| crystal | case | functional | remark | Morse-corrected vibrational frequency [cm⁻¹] |
|---|---|---|---|---|
| 4H-SiC(0001), with one OH on each top Si atom | band of the O-H stretch of hydrogen-bonded OH bonded to Si (11 modes per cell) at the reacting site before the step O-H* + HfCl4 → O-HfCl3* + HCl, 1.0 nm² cell | r2SCAN+rVV10 | an idealized termination; rough for a hydrogen-bonded group | 3441 |